At the scalar-relativistic CCSD(T) level, an isolated pair of neutral Zn and Sr atoms (lowest electronic state found, relative to the separate atoms) (remark: not checked against measurements) shows an interaction energy (0.9 Å apart) of 200.2 eV, an interaction energy (1 Å apart) of 128.1 eV, an interaction energy (1.1 Å apart) of 84.51 eV, an interaction energy (1.2 Å apart) of 56.91 eV, an interaction energy (1.8 Å apart) of 8.580 eV and an interaction energy (2 Å apart) of 5.247 eV.
At the scalar-relativistic MP2 level, an isolated pair of neutral He and Mg atoms (lowest electronic state found, relative to the separate atoms) (remark: not checked against measurements) shows an interaction energy (3.25 Å apart) of 0.044 eV.
According to scalar-relativistic Hartree-Fock, an isolated pair of neutral Xe and Ir atoms (lowest electronic state found, relative to the separate atoms) (remark: not checked against measurements) has an interaction energy (0.9 Å apart) of 538.5 eV, an interaction energy (1 Å apart) of 345.2 eV and an interaction energy (1.1 Å apart) of 222.5 eV.
At the scalar-relativistic r²SCAN level, the Te–Hg pair (neutral atoms, isolated) (lowest-energy state found, with respect to the isolated atoms) (remark: not checked against measurements) shows an interaction energy (1.5 Å apart) of 39.20 eV, an interaction energy (1.6 Å apart) of 25.32 eV, an interaction energy (1.8 Å apart) of 10.13 eV, an interaction energy (2 Å apart) of 3.555 eV, an interaction energy (2.2 Å apart) of 0.872 eV and an interaction energy (2.4 Å apart) of -0.032 eV.
According to scalar-relativistic Hartree-Fock, the V–Bi pair (neutral atoms, isolated) (lowest-energy state found, with respect to the isolated atoms) (remark: not checked against measurements) has an interaction energy (0.7 Å apart) of 798.4 eV, an interaction energy (0.8 Å apart) of 484.3 eV and an interaction energy (0.9 Å apart) of 309.8 eV.
At the scalar-relativistic r²SCAN level, an isolated pair of neutral He and Bi atoms (lowest electronic state found, relative to the separate atoms) (remark: not checked against measurements; lacks spin-orbit coupling, which matters here) shows an interaction energy (3.25 Å apart) of 0.046 eV.
According to scalar-relativistic PBE0, the La–Tl pair (neutral atoms, isolated) (lowest-energy state found, with respect to the isolated atoms) (remark: not checked against measurements) has an interaction energy (0.9 Å apart) of 586.5 eV, an interaction energy (1 Å apart) of 370.2 eV and an interaction energy (1.1 Å apart) of 237.4 eV.
At the scalar-relativistic r²SCAN level, the Sr–Xe pair (neutral atoms, isolated) (lowest-energy state found, with respect to the isolated atoms) (remark: not checked against measurements) shows an interaction energy (1.4 Å apart) of 70.82 eV, an interaction energy (1.5 Å apart) of 52.18 eV, an interaction energy (1.6 Å apart) of 38.37 eV, an interaction energy (1.8 Å apart) of 20.55 eV, an interaction energy (2 Å apart) of 11.10 eV and an interaction energy (2.2 Å apart) of 6.010 eV.
At the scalar-relativistic CCSD(T) level, the Si–Y pair (neutral atoms, isolated) (lowest-energy state found, with respect to the isolated atoms) (remark: not checked against measurements) shows an interaction energy (0.6 Å apart) of 618.7 eV, an interaction energy (0.7 Å apart) of 377.6 eV, an interaction energy (0.8 Å apart) of 248.0 eV, an interaction energy (0.9 Å apart) of 168.5 eV, an interaction energy (1 Å apart) of 113.8 eV and an interaction energy (1.1 Å apart) of 75.54 eV.
At the scalar-relativistic PBE0 level, the Mg–Xe pair (neutral atoms, isolated) (lowest-energy state found, with respect to the isolated atoms) (remark: not checked against measurements) shows an interaction energy (3 Å apart) of 0.402 eV, an interaction energy (3.25 Å apart) of 0.209 eV, an interaction energy (3.5 Å apart) of 0.101 eV, an interaction energy (3.75 Å apart) of 0.044 eV and an interaction energy (4 Å apart) of 0.014 eV.
At the scalar-relativistic Hartree-Fock level, the He–W pair (neutral atoms, isolated) (lowest-energy state found, with respect to the isolated atoms) (remark: not checked against measurements; lacks spin-orbit coupling, which matters here) shows an interaction energy (0.6 Å apart) of 144.6 eV, an interaction energy (0.7 Å apart) of 87.13 eV, an interaction energy (0.8 Å apart) of 54.79 eV, an interaction energy (0.9 Å apart) of 35.27 eV, an interaction energy (1 Å apart) of 22.93 eV and an interaction energy (1.1 Å apart) of 14.98 eV.
According to scalar-relativistic Hartree-Fock, an isolated pair of neutral Co and Re atoms (lowest electronic state found, relative to the separate atoms) (remark: not checked against measurements; lacks spin-orbit coupling, which matters here) has an interaction energy (1 Å apart) of 138.9 eV, an interaction energy (1.1 Å apart) of 85.64 eV, an interaction energy (1.2 Å apart) of 54.23 eV, an interaction energy (1.3 Å apart) of 35.66 eV, an interaction energy (1.4 Å apart) of 24.94 eV and an interaction energy (1.5 Å apart) of 18.69 eV.
At the scalar-relativistic LDA level, the Rb–Os pair (neutral atoms, isolated) (lowest-energy state found, with respect to the isolated atoms) (remark: not checked against measurements) shows an interaction energy (0.8 Å apart) of 589.1 eV, an interaction energy (0.9 Å apart) of 361.4 eV and an interaction energy (1 Å apart) of 224.2 eV.
At the scalar-relativistic ωB97M-V level, the In–Os pair (neutral atoms, isolated) (lowest-energy state found, with respect to the isolated atoms) (remark: not checked against measurements; lacks spin-orbit coupling, which matters here) shows an interaction energy (1.1 Å apart) of 182.9 eV, an interaction energy (1.2 Å apart) of 118.9 eV, an interaction energy (1.3 Å apart) of 77.68 eV, an interaction energy (1.4 Å apart) of 50.94 eV, an interaction energy (1.5 Å apart) of 33.52 eV and an interaction energy (1.6 Å apart) of 21.90 eV.
According to scalar-relativistic MP2, the Cr–W pair (neutral atoms, isolated) (lowest-energy state found, with respect to the isolated atoms) (remark: not checked against measurements; lacks spin-orbit coupling, which matters here; less sure, as one determinant describes the pair poorly) has an interaction energy (1.8 Å apart) of -2.566 eV.
At the scalar-relativistic Hartree-Fock level, an isolated pair of neutral Ar and Rb atoms (lowest electronic state found, relative to the separate atoms) (remark: not checked against measurements) shows an interaction energy (3 Å apart) of 0.323 eV, an interaction energy (3.25 Å apart) of 0.191 eV and an interaction energy (3.5 Å apart) of 0.127 eV.
At the scalar-relativistic Hartree-Fock level, the Li–N pair (neutral atoms, isolated) (lowest-energy state found, with respect to the isolated atoms) (remark: not checked against measurements) shows an interaction energy (0.6 Å apart) of 38.31 eV, an interaction energy (0.7 Å apart) of 25.46 eV, an interaction energy (0.8 Å apart) of 17.90 eV, an interaction energy (0.9 Å apart) of 12.83 eV, an interaction energy (1 Å apart) of 9.266 eV and an interaction energy (1.1 Å apart) of 6.260 eV.
According to scalar-relativistic CCSD(T), an isolated pair of neutral He and Re atoms (lowest electronic state found, relative to the separate atoms) (remark: not checked against measurements; lacks spin-orbit coupling, which matters here) has an interaction energy (0.6 Å apart) of 142.6 eV, an interaction energy (0.7 Å apart) of 84.20 eV, an interaction energy (0.8 Å apart) of 51.64 eV, an interaction energy (0.9 Å apart) of 32.39 eV, an interaction energy (1 Å apart) of 20.65 eV and an interaction energy (1.1 Å apart) of 13.32 eV.
According to scalar-relativistic CCSD(T), the Si–Ru pair (neutral atoms, isolated) (lowest-energy state found, with respect to the isolated atoms) (remark: not checked against measurements) has an interaction energy (1.8 Å apart) of -2.469 eV and an interaction energy (2 Å apart) of -3.890 eV.
According to scalar-relativistic ωB97M-V, the V–Kr pair (neutral atoms, isolated) (lowest-energy state found, with respect to the isolated atoms) (remark: not checked against measurements) has an interaction energy (1.2 Å apart) of 56.55 eV, an interaction energy (1.3 Å apart) of 38.29 eV, an interaction energy (1.4 Å apart) of 26.17 eV, an interaction energy (1.5 Å apart) of 17.96 eV, an interaction energy (1.6 Å apart) of 12.23 eV and an interaction energy (1.8 Å apart) of 5.565 eV.
At the scalar-relativistic MP2 level, an isolated pair of neutral Mn and Os atoms (lowest electronic state found, relative to the separate atoms) (remark: not checked against measurements; lacks spin-orbit coupling, which matters here) shows an interaction energy (1 Å apart) of 131.7 eV, an interaction energy (1.1 Å apart) of 76.54 eV, an interaction energy (1.2 Å apart) of 43.13 eV, an interaction energy (1.8 Å apart) of 2.664 eV and an interaction energy (2 Å apart) of 1.012 eV.
According to scalar-relativistic ωB97M-V, the Co–Ni pair (neutral atoms, isolated) (lowest-energy state found, with respect to the isolated atoms) (remark: not checked against measurements) has an interaction energy (0.25 Å apart) of 8059.0 eV, an interaction energy (0.3 Å apart) of 5209.4 eV, an interaction energy (0.35 Å apart) of 3554.6 eV, an interaction energy (0.4 Å apart) of 2476.0 eV, an interaction energy (0.45 Å apart) of 1691.8 eV and an interaction energy (0.5 Å apart) of 1177.9 eV.
At the scalar-relativistic Hartree-Fock level, the Cr–Nb pair (neutral atoms, isolated) (lowest-energy state found, with respect to the isolated atoms) (remark: not checked against measurements) shows an interaction energy (0.6 Å apart) of 926.5 eV, an interaction energy (0.7 Å apart) of 534.0 eV, an interaction energy (0.8 Å apart) of 300.3 eV, an interaction energy (0.9 Å apart) of 173.5 eV, an interaction energy (1 Å apart) of 103.6 eV and an interaction energy (1.1 Å apart) of 63.55 eV.
According to scalar-relativistic PBE0, the Sc–As pair (neutral atoms, isolated) (lowest-energy state found, with respect to the isolated atoms) (remark: not checked against measurements) has an interaction energy (0.25 Å apart) of 7587.3 eV, an interaction energy (0.3 Å apart) of 4926.4 eV, an interaction energy (0.35 Å apart) of 3386.6 eV, an interaction energy (0.4 Å apart) of 2427.9 eV, an interaction energy (0.45 Å apart) of 1721.5 eV and an interaction energy (0.5 Å apart) of 1228.8 eV.
At the scalar-relativistic PBE0 level, the Cu–Zr pair (neutral atoms, isolated) (lowest-energy state found, with respect to the isolated atoms) (remark: not checked against measurements) shows an interaction energy (0.6 Å apart) of 1019.7 eV, an interaction energy (0.7 Å apart) of 551.4 eV, an interaction energy (0.8 Å apart) of 312.4 eV, an interaction energy (0.9 Å apart) of 185.7 eV, an interaction energy (1 Å apart) of 114.2 eV and an interaction energy (1.1 Å apart) of 71.19 eV.
According to scalar-relativistic MP2, the Kr–Rb pair (neutral atoms, isolated) (lowest-energy state found, with respect to the isolated atoms) (remark: not checked against measurements) has an interaction energy (0.3 Å apart) of 8503.3 eV, an interaction energy (0.35 Å apart) of 5760.0 eV, an interaction energy (0.4 Å apart) of 3988.3 eV, an interaction energy (0.45 Å apart) of 2872.2 eV, an interaction energy (0.5 Å apart) of 2148.4 eV and an interaction energy (0.6 Å apart) of 1166.8 eV.
At the scalar-relativistic r²SCAN level, a single gas-phase pair of neutral Ne atoms (lowest-energy state found, with respect to the isolated atoms) (remark: this method missed its lab check on noble gases' repulsion below 80 eV) shows an interaction energy (1.4 Å apart) of 5.981 eV, an interaction energy (1.5 Å apart) of 3.752 eV, an interaction energy (1.6 Å apart) of 2.346 eV, an interaction energy (1.8 Å apart) of 0.902 eV, an interaction energy (2 Å apart) of 0.332 eV and an interaction energy (2.2 Å apart) of 0.111 eV.
According to scalar-relativistic CCSD(T), the F–S pair (neutral atoms, isolated) (lowest-energy state found, with respect to the isolated atoms) (remark: not checked against measurements) has an interaction energy (0.1 Å apart) of 10716.2 eV, an interaction energy (0.125 Å apart) of 7525.6 eV, an interaction energy (0.15 Å apart) of 5561.8 eV, an interaction energy (0.2 Å apart) of 3311.4 eV, an interaction energy (0.25 Å apart) of 2092.8 eV and an interaction energy (0.3 Å apart) of 1382.2 eV.
According to scalar-relativistic ωB97M-V, the O–I pair (neutral atoms, isolated) (lowest-energy state found, with respect to the isolated atoms) (remark: not checked against measurements) has an interaction energy (0.5 Å apart) of 856.0 eV, an interaction energy (0.6 Å apart) of 484.8 eV, an interaction energy (0.7 Å apart) of 292.1 eV, an interaction energy (0.8 Å apart) of 184.0 eV, an interaction energy (0.9 Å apart) of 116.8 eV and an interaction energy (1 Å apart) of 70.94 eV.
At the scalar-relativistic MP2 level, the H–Rh pair (neutral atoms, isolated) (lowest-energy state found, with respect to the isolated atoms) (remark: not checked against measurements) shows an interaction energy (1.2 Å apart) of -1.530 eV and an interaction energy (1.3 Å apart) of -2.401 eV.
At the scalar-relativistic ωB97M-V level, the B–Se pair (neutral atoms, isolated) (lowest-energy state found, with respect to the isolated atoms) (remark: not checked against measurements) shows an interaction energy (0.8 Å apart) of 81.93 eV, an interaction energy (0.9 Å apart) of 51.54 eV, an interaction energy (1 Å apart) of 31.11 eV, an interaction energy (1.1 Å apart) of 17.26 eV, an interaction energy (1.2 Å apart) of 8.112 eV and an interaction energy (1.3 Å apart) of 2.268 eV.
At the scalar-relativistic CCSD(T) level, an isolated pair of neutral He and Cl atoms (lowest electronic state found, relative to the separate atoms) (remark: not checked against measurements) shows an interaction energy (2 Å apart) of 0.366 eV, an interaction energy (2.2 Å apart) of 0.161 eV, an interaction energy (2.4 Å apart) of 0.064 eV and an interaction energy (2.6 Å apart) of 0.021 eV.